According to RPBE on rescaled r2SCAN geometries, the F-N complex (off-center substitutional F at the Al site, interstitial N) in aluminum (No. 225) (108-site supercell, 3.16 Å apart, sharing no host neighbours, F beside 3 Al, N beside 3 Al) (remark: not checked against measurements; may include binding to the vacancy beside F; the interaction reaches far, so further shells and periodic images may matter) has a pair binding energy (positive when binding is favorable) of -0.563 eV.

At the PBEsol on rescaled r2SCAN geometries level, the Ta_Mo + O_i defect complex in molybdenum (No. 229) (108-site supercell, 2.12 Å apart, sharing 2 host neighbours, O beside 3 Mo) (remark: not checked against measurements) shows a pair binding energy (positive when binding is favorable) of 0.277 eV.

At the RPBE on rescaled r2SCAN geometries level, the N–N interstitial–interstitial complex in rhodium (No. 225) (108-site supercell, 2.88 Å apart, sharing 2 host neighbours, each N beside 6 Rh) (remark: not checked against measurements) shows a pair binding energy (positive when binding is favorable) of -0.212 eV.

According to RPBE-D3(0) on r2SCAN+rVV10 geometries, a single P atom on free-standing monolayer 1H-MoS2 with O substituting one S in the top layer (remark: barely checked against measurements; a lower state that displaces an atom of the sheet isn't counted) has a binding energy at the most stable site (relative to the free atom, positive if bound) of 0.81 eV and a ΔE_trap at the deepest site (relative to a pristine-sheet adatom, negative if trapped) of 0.06 eV.

According to PBEsol on rescaled r2SCAN geometries, the B-C pair (interstitial B and interstitial C) in Ru (P63/mmc) (96-site supercell, 2.74 Å apart, sharing 2 host neighbours, B beside 6 Ru, C beside 6 Ru) (remark: not checked against measurements; may not be converged with the cell's size) has a pair binding energy (positive when binding is favorable) of -0.217 eV.

At the rev-vdW-DF2 on r2SCAN+rVV10 geometries level, lone cadmium adatom on suspended monolayer 1H-MoSe2 with one Mo and three of its coordinating Se atoms missing, cut from the upper surface (remark: the same calculation in r2SCAN+rVV10 missed its lab check) shows a binding energy at the most stable site, relative to the free atom (positive = bound) of 0.88 eV, an energy at the penetration transition state, referenced to the free atom of -0.51 eV, an energy of the most strongly bound site measured from the adatom state on the pristine sheet of -0.71 eV and an energy at the top of the pass-through path measured from the adatom state on the pristine monolayer of -0.34 eV.

At the rev-vdW-DF2 on r2SCAN+rVV10 geometries level, single Ga adatom on suspended monolayer 1H (trigonal prismatic) MoS2 with one Mo site occupied by Re (remark: the same calculation in r2SCAN+rVV10 missed its lab check) shows a binding energy at the most stable site, relative to the free atom (positive = bound) of 1.65 eV, an energy at the penetration transition state, referenced to the free atom of 2.63 eV, an energy of the most strongly bound site measured from the adatom state on the pristine sheet of -0.34 eV and an energy at the top of the pass-through path measured from the adatom state on the pristine monolayer of 3.94 eV.

At the r2SCAN+rVV10 level, a single B atom interacting with a perfect free-standing monolayer of 1H-WS2 (remark: barely checked against measurements; a lower state that displaces an atom of the sheet isn't counted) shows a binding energy at the most stable site (relative to the free atom, positive if bound) of 2.06 eV.

According to rev-vdW-DF2 on r2SCAN+rVV10 geometries, one Br atom on suspended graphene containing a double vacancy with its 4 rim C atoms replaced by N (remark: barely checked against measurements) has a binding energy at the most stable site (relative to the free atom, positive if bound) of 0.83 eV, an adsorption energy vs ½ Br2 at the lowest-energy site of 0.41 eV and a ΔE_trap at the deepest site (relative to a pristine-sheet adatom, negative if trapped) of 0.04 eV.

According to rev-vdW-DF2 on r2SCAN+rVV10 geometries, one calcium atom on an unsupported InSe monolayer with one selenium vacancy on the upper side (remark: the same calculation in r2SCAN+rVV10 missed its lab check; a lower state that displaces an atom of the sheet isn't counted) has a binding energy at the most stable site, relative to the free atom (positive = bound) of 2.97 eV and an energy of the most strongly bound site measured from the adatom state on the pristine sheet of -1.33 eV.

At the RPBE on r2SCAN+rVV10 geometries level, Ga adatom on free-standing O-doped 1H-WS2 monolayer (one upper-face S replaced by O) (remark: the same calculation in r2SCAN+rVV10 missed its lab check) shows a binding energy at the most stable site, relative to the free atom (positive = bound) of 0.51 eV, an energy at the penetration transition state, referenced to the free atom of 5.35 eV, an energy of the most strongly bound site measured from the adatom state on the pristine sheet of -0.21 eV and an energy at the top of the pass-through path measured from the adatom state on the pristine monolayer of 5.65 eV.

According to RPBE on rescaled r2SCAN geometries, interstitial O paired with V substituting for Cu in copper (No. 225) (108-site supercell, 3.01 Å apart, sharing 3 host neighbours, O beside 6 Cu) (remark: not checked against measurements) has a pair binding energy (positive when binding is favorable) of -0.060 eV.

At the RPBE on r2SCAN+rVV10 geometries level, one Sr atom on free-standing monolayer 1H-MoSe2 with two neighbouring empty Se columns (remark: the same calculation in r2SCAN+rVV10 missed its lab check) shows a binding energy at the most stable site, relative to the free atom (positive = bound) of 2.90 eV, an energy at the penetration transition state, referenced to the free atom of -1.72 eV, an energy of the most strongly bound site measured from the adatom state on the pristine sheet of -2.49 eV and an energy at the top of the pass-through path measured from the adatom state on the pristine monolayer of -1.31 eV.

According to RPBE-D3(0) on r2SCAN+rVV10 geometries, atomic sulfur (one atom) on free-standing perfect graphene (remark: barely checked against measurements) has a binding energy at the most stable site (relative to the free atom, positive if bound) of 0.61 eV.

At the PBEsol on rescaled r2SCAN geometries level, the Si_Al–O_Ni pair with O off-center in nickel monoaluminide (No. 221) (CsCl type structure, 108-site supercell, 2.63 Å apart, on lattice sites 2.48 Å apart, sharing 1 host neighbour, O beside 3 Al and 1 Ni) (remark: not checked against measurements; may include binding to the vacancy beside O) shows a pair binding energy (positive when binding is favorable) of -0.291 eV.

At the PBEsol on rescaled r2SCAN geometries level, the Cu_Ru + N_i defect complex in ruthenium aluminide (No. 221) (CsCl type structure, 108-site supercell) (remark: not checked against measurements) shows an Eb of the most stable configuration found (Eb > 0 for attraction) of -0.067 eV.

At the RPBE on rescaled r2SCAN geometries level, the Pt-H pair (Pt on Ni's site and interstitial H) in NiSi (Pnma) (MnP type structure, 96-site supercell, 2.16 Å apart, sharing no host neighbours, H beside 2 Ni) (remark: not checked against measurements) shows a pair binding energy (positive when binding is favorable) of -0.155 eV.